First-principles data

compound	case	functional	remark	result
substitutional zinc (Zn_Hf) near the interface in an amorphous HfO2-on-InGaZnO4 stack, both layers amorphous	site in the amorphous HfO2 film, 1.3 Å off interface 2, CN = 6 (O)	TASK	one site in one model; a metastable level in HSE06; the glass itself may hold the carrier; the same calculation in HSE06 missed its lab check	transition level above valence band of amorphous InGaZnO4 (-1/-2) 0.94 eV
oxygen vacancy with incorporated sulfur near the interface between amorphous SiO2 and the amorphous InGaZnO4 beneath it	within non-crystalline InGaZnO4, 6.4 Å from interface no. 1	HSE06	one site in one model; one charge is only metastable; the glass itself may hold the carrier; the passivant doesn't stay bonded at the defect; includes a wider rearrangement of the stack; an unsure charge correction; this method missed its lab check	transition level above valence band of amorphous InGaZnO4 (+6/+5) 3.30 eV
nitrogen substituting for oxygen together with added hydrogen near the amorphous Al2O3/amorphous InGaZnO4 interface	within non-crystalline InGaZnO4, 2.5 Å from interface no. 1	TASK	one site in one model; a metastable level in HSE06; the passivant doesn't stay bonded at the defect; includes a wider rearrangement of the stack; an unsure charge correction; the same calculation in HSE06 missed its lab check	transition level above valence band of amorphous InGaZnO4 (+6/+5) 1.15 eV